Computed values

hybrid DFT (HSE06) predicts that Pt4Ag (space group I4/m) has a density of states within about 0.2 eV of the Fermi energy of 0.653 states/eV per atom.
r2SCAN+D3(BJ)-ATM predicts that the (110) face of cubic Sr₂MgSn (space group Fm-3m, No. 225) (14.2 Å thick film) has a vacuum work function of 3.1 eV.
PET-OMat-S (machine-learned potential) predicts that tetragonal Mn₈Co (space group I4/mmm, No. 139) (remark: not the ground state; without LO-TO splitting) has a highest-frequency Γ mode without LO–TO splitting of 259 1/cm.
r2SCAN+D3(BJ)-ATM predicts that hexagonal MgScGa (space group P-62m, No. 189) has a density of states within about 0.2 eV of the Fermi energy of 0.211 states/eV per atom.
SCAN+rVV10 gives Cd2AlIn3O8 (space group R-3m) a V/N of 13 Å³/atom.
hybrid DFT (HSE06) predicts that the (110) face of tetragonal GdCrO₄ (gadolinium chromate(V)) (space group I4₁/amd, No. 141) (5.1 Å thick film) has a net magnetization of 1.3 μ_B/atom.
OFR2 predicts that a Bi atom occupying a Ti lattice site in Ti₂ZnN MAX phase (Bi doping level: 6.25%) has a density of states within about 0.4 eV of the Fermi energy of 0.479 states/eV per atom.
SevenNet-l3i5 (machine-learned potential) predicts that orthorhombic Fe₁₀Ga₅Sn (space group Immm, No. 71) (remark: doubtful: the cell and its end members may not have kept one structure) has an alloy formation enthalpy from the Cmmm parent compounds Fe₅Ga₃ and Fe₅Sn₃ of 14.40 meV per atom.
HISS gives a thin (100)-oriented layer of YAl₃O₆ (about 10 Å thick, orientation given in the ordered crystal's axes, with scandium in place of the outermost aluminum) an electron affinity χ of 1.0 eV.
DFT (PBEsol) predicts that a neutral H vacancy (1-fold site) in monoclinic KH₃Cu₂P₂O₈F₂ (space group C2/m, No. 12) (supercell of 36 atoms) (remark: doubtful: the moment doesn't fit the electron count, so bands are partly filled on this k-mesh) has a calculated largest energy gap near the Fermi level of 2.716 eV and a calculated HOMO-LUMO gap of 0.000 eV.
vdW-DF3-opt1 predicts that a Hf atom occupying a Sn lattice site in rhombohedral SnSb₂Te₄ (space group R-3m, No. 166) (1 of 4 replaced) (remark: doubtful: it includes the strain energy of another functional's geometry) has an energy of substitution of -0.1 eV.
HSEsol gives a neutral Hf vacancy in HfCoNi4 (space group F-43m) (24-atom cell) a density of states within about 0.4 eV of the Fermi energy of 0.455 states/eV per atom, a spin polarization near the Fermi level of -50.36 %, a cell spin magnetic moment of 14.47 μ_B and a maximum site-projected spin moment of 2.381 μ_B.
MACE-MPA-0 (machine-learned potential) gives a neutral Y interstitial in Mg3Y3PdCuGa (space group P3) (27-atom cell, from the pure elements) an energy of formation of 3.3 eV.
DFT (LDA) predicts that the (11-20) surface of TiSiC2 (space group P3m1) (9.7 Å film) (remark: doubtful: it includes the strain energy of another functional's geometry) has a surface energy per unit area of 2.2 J/m².
DFT (PBEsol) gives monoclinic TaNi₅ (space group C2/m, No. 12) a density of states within about 0.2 eV of the Fermi energy of 0.802 states/eV per atom.
rVV10 predicts that a two-dimensional crystal of monoclinic W₃Mo₂S₇Se₃ (space group Cm, No. 8) (1 layer thick) has a calculated VBM–CBM gap of 1.6 eV.
DFT (PBEsol) gives the (110) face of tetragonal Hf₅Ru₄Ni (space group P4/mmm, No. 123) (4.5 Å thick film) a surface energy per unit area of 2.2 J/m².
DFT (r2SCAN) predicts that a Ga atom occupying a Si lattice site in tetragonal YRh₄Si₂ (space group P4₂/mnm, No. 136) (1 of 8 replaced) has a density of states within about 0.4 eV of the Fermi energy of 0.619 states/eV per atom.
rVV10 predicts that a Si atom occupying a Pt lattice site in L10 PtMn (1 of 16 replaced) has a cell spin magnetic moment of 0.000 μ_B.
B3PW91 predicts that a neutral U vacancy (site 1 of 2) in monoclinic SrCaU₂O₈ (space group P2/m, No. 10) (supercell of 24 atoms) (remark: doubtful) has a calculated largest energy gap near the Fermi level of 3.214 eV.
DFT (r2SCAN) gives tetragonal Sr₂MgRhO₆ (space group I4/m, No. 87) (remark: not the ground state) a unit-cell parameter a of 5.530 Å, a unit cell dimension c of 7.949 Å, a ρ of 5.443 g cm⁻³, an average nearest-neighbor distance of 2.066 Å and a minimum distance between any two atoms of 1.915 Å.
hybrid DFT (HSE06) gives a Zr atom occupying a Nb lattice site (site 2 of 2) in trigonal Ta₃Nb₂Mo₂P₇ (space group P3m1, No. 156) (1 of 6 replaced) an energy of substitution of -0.2 eV.
r2SCAN+D3(BJ)-ATM predicts that the (100) face of tetragonal Cu₂O (cuprous oxide) (space group P4₃2₁2, No. 96) (3.7 Å thick film) (remark: doubtful: a label or description may not fit the structure that was computed) has a surface energy per unit area of 0.9 J/m².
rev-vdW-DF2 gives the (100) surface of SrAg2GaSi (space group I4mm) (4.4 Å film) a vacuum work function of 3.8 eV.